compound	system	theory	remark	result
fluorinated α-Al2O3(0001), with 10.2 F per nm²	reaction Al(hfac)* + 2 F* → Al vacancy + AlF2(hfac)(g) at a top Al atom (originally bonded to 3 F and 3 O), in a rebuilt form of the surface, 1.37 nm² cell	r2SCAN+rVV10	not checked against measurements; the starting site has a lower form; the surface has many rebuilt forms, and lower ones may exist	desorption energy of the volatile etch product 4.92 eV
tetragonal (P42/nmc) Hf0.5Zr0.5O2 with Ge on 18.8% of the cation sites	stress-free, one quasi-random Hf13Zr13Ge6O64 cell	DFT-LDA	not checked against measurements; the tetragonal cell is distorted, and is tetragonal only on average	average high-frequency dielectric constant ε_∞ 5.19
(100) 180° domain wall decorated with an oxygen vacancy in tetragonal PbTiO3	epitaxially strained to SrTiO3 (a and b fixed), charge state q = +2, defect at fractional coordinates (0.5, 0.5, 0) of the non-polar parent cell, one defect per 145 Å² of wall	HSE06 on r2SCAN+rVV10 geometries	not checked against measurements; uncorrected for its images' field, which can attract the wall	defect–domain-wall binding energy (positive = attractive) 0.383 eV; energy difference between the two domains (absolute value) 0.000 eV
Σ17 (223)[1-10] symmetric tilt grain boundary in bcc W	-	r2SCAN meta-GGA	-	shortest tungsten-tungsten distance 2.47 Å
reduced-density amorphous InGaZnO4 (ρ = 5.24 g cm⁻³)	H atom (neighbours Zn at 1.54 Å (which has 3 O), In at 2.31 Å (6 O); nearest O at 2.47 and 2.55 Å) at an O vacancy holding one H (charge 0; as H on metal; the missing O was bonded to 2 In and 1 Zn; nearest metals In at 1.8 Å, In at 1.9 Å, Zn at 2.2 Å, Zn at 2.5 Å and In at 3.5 Å)	HSE06 on r2SCAN geometries	not checked against measurements; a learned potential made the glass; this form is never the stable one in HSE06	isotropic part of the ¹H hyperfine tensor 7.1 MHz; principal hyperfine parameter A_ii of ¹H (smallest in magnitude) 6.3 MHz; principal ¹H hyperfine coupling constant of intermediate magnitude 6.6 MHz; ¹H HFCC (largest-magnitude principal component) 8.5 MHz
gas-phase reaction ZnH(nPr) → Zn + C3H8	-	ωB97M-V//PBE0-D3(BJ)	not checked against measurements	ΔH_rxn at 298 K -44.7 kJ/mol; ΔG_r at 298 K and 1 bar -74 kJ/mol; ΔG_r at 500 K and 1 bar -94 kJ/mol; ΔG_r at 700 K and 1 bar -113 kJ/mol
gaseous Ti(NEt2)	name: (diethylamido)titanium	PBE0-D3(BJ)//ωB97X-D3(BJ)	not checked against measurements	vertical detachment energy of the anion 0.61 eV
fluorinated (10-10) facet of wurtzite-phase ZnO carrying 11.9 F per square nanometre	reaction Zn* + 2 F* + 2 H(Me2amd)(g) → Zn vacancy + Zn(Me2amd)2(g) + 2 HF(g) (Me2amd = N,N'-dimethylacetamidinate) at a top Zn atom (originally bonded to 4 F and 1 O), 1.34 nm² surface cell	rev-vdW-DF2//r2SCAN+rVV10	r2SCAN+rVV10 missed its lab check on which materials etch; the surface is metastable, as it has a lower form	overall reaction energy per atom removed 2.27 eV
scission of surface-bound CH2CH into surface-bound CH2 and CH on Cu(111)	-	harmonic transition-state theory on optB88-vdW//rev-vdW-DF2	the same calculation in rev-vdW-DF2 missed its lab check on barriers	base-10 logarithm of the forward reaction rate constant in s⁻¹ at 200 °C -4.5; base-10 logarithm of the forward reaction rate constant in s⁻¹ at 300 °C -1.5; base-10 logarithm of the forward reaction rate constant in s⁻¹ at 400 °C 0.6; log10 of the backward rate constant in site⁻¹ s⁻¹ at 300 °C and unit coverages 10.6
V_Se in free-standing phosphorene-like (puckered) monolayer SnSe	-	HSE06 hybrid DFT	one charge is never the lowest in HSE06 (negative U); an unsure charge correction; such values missed their lab check	trap level E_t − E_v (2-/-) 1.08 eV; trap depth E_c − E_t (2-/-) 0.52 eV; CTL (-1/-2) w.r.t. vacuum -3.69 eV
activated complex in the gas-phase abstraction reaction of SiCl(CH3)3 with atomic hydrogen that yields Si(CH3)3 and HCl	reaction path with spin multiplicity 2	ωB97X-D3(BJ)	-	r_Si–Cl (breaking bond) 2.32 Å; Mayer bond order for the Si-Cl bond being cleaved 0.73; length of the developing hydrogen–chlorine bond 1.98 Å; Mayer bond order of the incipient H···Cl bond 0.21
one Co atom on defect-free freestanding single-layer GaS	-	RPBE on r2SCAN+rVV10 geometries	the same calculation in r2SCAN+rVV10 missed its lab check	E_b at the lowest-energy site, relative to the free atom (positive = bound) 2.93 eV; saddle-point energy for permeation relative to the free atom -1.06 eV
bond-breaking step HCOOH* → HCOO* + hydrogen adatom on molybdenum (110) with a preadsorbed CH2CHCH2 density of 2.7 nm⁻²	surface cell area 1.12 nm²	harmonic transition-state theory on RPBE//rev-vdW-DF2	the barrier may be too high, as the path starts above the reactants' lowest state; any barrier to entering the layer is left out	base-10 logarithm of the reaction probability per incident gas molecule at 300 °C, if not blocked by the layer -3.4
heavily doped InP (F-43m) with 3.7% substitution of P by S ([S] = 7.3×10²⁰ cm⁻³)	neutral dopants in a periodic supercell, lattice constants fixed at the undoped r2SCAN+rVV10 values, without SOC	HSE06 on r2SCAN geometries	this method missed its lab check	computed doped-minus-undoped band gap difference using the host-like band edges -0.123 eV
gas-phase dissociation AlMe3(NH3) → AlMe2(NH3) + CH3	-	ωB97M-V//ωB97X-D3(BJ)	not checked against measurements	bond dissociation energy D_0 3.80 eV
dissociation of gaseous Ni(O2CH)2⁻ into Ni(O2CH) and O2CH⁻	-	ωB97M-V//ωB97X-D3(BJ)	not checked against measurements	0 K dissociation energy 2.63 eV